Computed values

According to r²SCAN on HSE06 geometries, a defect pair of B substituting for Ga and Zn substituting for Ga in GaN (gallium nitride) (charge 0, spin 1/2, about C1 symmetry, nucleus: Ga with 4 N at 1.92 to 1.94 Å, 1.93 Å from the atom with the most spin) (remark: the isotropic part lacks core polarization; in a test radical the isotropic part was over 25% off the all-electron value) has a ⁶⁹Ga isotropic hyperfine coupling of -108 MHz and a ⁶⁹Ga anisotropic hyperfine parameter b (A∥ = a + 2b) of -0.82 MHz.

At the DD-PBE0 on HSE06 geometries level, Re substituting for Ga in monoclinic gallium oxide (charge +1, spin 3/2, on the Ga site with 6 O at a mean 2.00 Å, about Cs symmetry, nucleus: Ga with 4 O at 1.82 to 1.89 Å, 3.37 Å from the atom with the most spin) (remark: the isotropic part lacks core polarization) shows a ⁶⁹Ga isotropic hyperfine coupling of 16.1 MHz and a ⁶⁹Ga anisotropic hyperfine parameter b (A∥ = a + 2b) of 1.09 MHz.